Calculated properties

compound	symmetry	system	theory	result
Co3Ga	Fm-3m	Ni substituting for Co (next to 8 Co), 1 in 24	r2SCAN	DOS within ~0.4 eV of EF 0.854 states/eV per atom; spin polarization near EF -63.40 %; total magnetic moment per cell 38.09 μB; max. atomic spin moment ms 2.106 μB
ordered Ta0.5Nb0.5N	No. 189	neutral N vacancy defect (v_{N}), calculated in a cell of 36 atoms	HSE06	DOS within ~0.4 eV of EF 0.188 states/eV per atom
ScPdSn	P-62c	neutral Sc-on-Pd antisite (10-fold site), 36-atom cell	rMS-RPBEl	DOS within ~0.4 eV of EF 0.465 states/eV per atom
PtAu2Zn	No. 123	Au-site Ni (Ni_{Au}), substitution level 1/16	HISS	DOS within ~0.4 eV of EF 0.149 states/eV per atom
Sc4Rh2PtGa	No. 166	neutral Ga vacancy defect (v_{Ga}), calculated in a cell of 32 atoms	SG4	DOS within ~0.4 eV of EF 0.571 states/eV per atom
ScAg5	No. 123	-	HSE06	DOS within ~0.4 eV of EF 0.352 states/eV per atom
Heusler HfCu2Al	-	neutral Cu-on-Al antisite defect (Cu_{Al}), calculated in a cell of 32 atoms	r2SCAN	DOS within ~0.4 eV of EF 0.255 states/eV per atom
MgRhCu2	No. 123	-	PBEsol	DOS within ~0.4 eV of EF 0.522 states/eV per atom
CaPt2AlSi	No. 129	neutral C interstitial (C_{i}), calculated in a cell of 30 atoms	PBEsol	DOS within ~0.4 eV of EF 0.405 states/eV per atom
SrAuIn3	No. 42	-	r2SCAN	DOS within ~0.4 eV of EF 0.377 states/eV per atom
Ca4La	R-3m	neutral Ca vacancy (next to 12 Ca), 35-atom cell	HSE06	DOS within ~0.4 eV of EF 1.075 states/eV per atom
ScZr2InN	P4/mmm	neutral N vacancy, 30-atom cell	r2SCAN	DOS within ~0.4 eV of EF 0.653 states/eV per atom
MgZrGa2	No. 123	-	LDA	DOS within ~0.4 eV of EF 0.322 states/eV per atom
L12 NbRu3	No. 221	Nb-site In (In_{Nb}), substitution level 1/8	r2SCAN+SOC	DOS within ~0.4 eV of EF 1.108 states/eV per atom
IrAg2Zn5	C2/m	-	vdW-DF3-opt1	DOS within ~0.4 eV of EF 0.291 states/eV per atom
Y4SbAsSe2	No. 10	Sb-site Ge (Ge_{Sb}), substitution level 1/4	HSE06	DOS within ~0.4 eV of EF 0.287 states/eV per atom